Calculated properties

1. rhombohedral KTiSe2 in No. 160: GGA-PBE (remark: doubtful: it includes the strain energy of another functional's geometry) formation energy -1.16 eV per atom
2. monoclinic Ti3MoSi4 in No. 6: r²SCAN density of states within about 0.4 eV of the Fermi level 0.541 states/eV per atom
3. wurtzite aluminum nitride in No. 186, neutral vacant N site (Va_{N}), 36-atom cell: HSEsol (remark: doubtful) net spin moment of the cell 0.250 μB, largest spin moment on one atom 0.006 μB
4. tetragonal Sr-122 (SrFe2As2) in No. 139, (100) facet, 4.0 Å film: GGA-PBE (remark: doubtful) mean distance to the nearest neighbour 2.444 Å, distance between the film's outermost nuclei 3.467 Å, shortest distance between two atoms 2.284 Å
5. monoclinic Sn2Si3C2Ge3 in No. 8, Sb replacing Sn (Sb_{Sn}) (4-fold site), 1 in 6: GGA-PBEsol lattice constant a 6.481 Å, lattice constant b 3.743 Å, lattice constant c 15.85 Å, mean distance from the doped site to its nearest neighbour 2.202 Å, change in volume per atom 0.647 %
6. orthorhombic ScTaNb2Re2 in No. 44: PET-OMAD-S (machine-learned potential) shear modulus (Hill average) 59.94 GPa, Young's modulus (Hill average) 163.1 GPa, highest zone-centre vibration of the computed cell 328.2 cm⁻¹, energy of mixing from ScNb3Re2 and ScTa3Re2 in the Cm structure 12.05 meV/atom
7. tetragonal CoNiSi4 in No. 123, (101) facet, 12.3 Å film: GGA-PBE work function 4.88 eV
8. wurtzite aluminum arsenide in No. 186, Zn replacing Al (Zn_{Al}), 1 in 18: GGA-PBEsol calculated widest gap near the Fermi level 1.605 eV, calculated gap between filled and empty levels 0.000 eV [lab value: undoped AlAs (cubic, F-43m): band gap 2.16 eV (indirect)]
9. Ru2Al3, (001) film, about 7 Å thick, with Ni for the outermost Al: GGA-PBE net magnetic moment 0.40 μB per atom
10. orthorhombic LiSrSb in No. 62: PET-OMAD-S (machine-learned potential) formation energy -0.99 eV per atom
11. trigonal TiSiC2 in No. 156: GGA-PBEsol bulk modulus 190 GPa
12. trigonal molybdenum phosphide (MoP) in No. 156, under +2.4% of biaxial strain in the (0001) plane: GGA-PBEsol density of states within about 0.4 eV of the Fermi level 0.434 states/eV per atom